Simulation summary

[r2SCAN+rVV10] Cs4Mg3GeI12 (space group R-3m), (11-23) surface: γ_surf = 0.23 J/m2
[r2SCAN meta-GGA] orthorhombic InZn₄(111) slab (space group Cmcm): γ_surf = 0.53 J/m2
[r2SCAN+rVV10] orthorhombic Bi₂SF₄ (space group Cmcm): net spin moment = 0.00 μB per atom
[a hydrogen-like model (on r2SCAN+rVV10's band mass)] orthorhombic In₇AsP₆ (space group Cmc2₁), Zn_{In} center (remark: a hydrogen-like estimate): acceptor charge transition level referenced to the VBM = 0.04 eV, depth of the deepest CTL from the closest band edge = 0.04 eV
[r2SCAN meta-GGA] Co10Ge3Si7 (space group Pmc21): B_0 = 180 GPa
[r2SCAN meta-GGA] hexagonal Be₆Mo₆WB₈ (space group P6₃/m): net spin moment = 0.00 μB per atom
[r2SCAN+U] monoclinic Nb₂Ti₂₄O₅₃ (space group C2) (remark: the crystal is unstable): decomposition energy per O₂ released = -9.60 eV per molecule
[r2SCAN meta-GGA] cubic lithium tungsten oxide (space group Fd3̄m): B_0 = 73 GPa
[r2SCAN+U] BeV2O6 (space group P-1), element: O: E_f(V_O) at the surface = 4.60 eV
[r2SCAN+rVV10] monoclinic GeSb₂Te₅ (space group C2/m): B_0 = 18 GPa
[r2SCAN+U+rVV10] tetragonal RuCu₂O₅ (space group I4mm): B_0 = 41 GPa
[DFT-LDA] tetragonal AuZr(110) slab (space group P4/nmm): γ_surf = 1.70 J/m2